Computed values

- Rb2NbMnF6 in Fm-3m: PBEsol+SOC maximum atom-resolved spin moment 4.439 μB, largest single-atom μ_orb (magnitude) 0.072 μB